Calculated properties

PBE0-D3(BJ)//ωB97X-D3(BJ) gives the product complex of the gas-phase silylation Nb((CH3)3CN)(N(CH3)2)3 + Si2H6 → Nb((CH3)3CN)(N(CH3)2)2(SiH3) + SiH3N(CH3)2 (S = 0) (remark: not checked against measurements) an enthalpy change from the free reactants at 298 K of -2.2 kJ mol⁻¹.